## OH-covered a-SiO2 with 4.1 OH sites per nm², reaction O-H* + SiH(NMe2)3 → O-Si(NMe2)3* + H2 (first ligand exchange), calculated in a cell of 1.45 square nanometers
r²SCAN+rVV10 results
remark: this method missed its lab check on barriers; one patch of a glass that a learned potential made
ΔE‡ relative to the adsorbed reactants: 1.75 eV
E(TS) − E(separated reactants): 0.46 eV
reverse barrier from the adsorbed products: 2.20 eV

## otherwise hydrogen-covered silicon (001)-(2×1) surface, reaction Si2H5* → SiH* + SiH4(g) (elimination from an adsorbed fragment; the group's SiH3 leaves with one of its own H atoms) at the two atoms of one dimer (Si-Si2H5 and Si-H), cell cross-section 2.36 nm² parallel to the surface
ωB97M-V//r²SCAN+rVV10 with a CCSD(T) cluster correction results
remark: not checked against measurements
activation energy barrier (Ea): 1.87 eV
reverse barrier from the adsorbed products: 0.08 eV
maximum uphill energy along the full pathway through desorption, from any state to any later one: 2.09 eV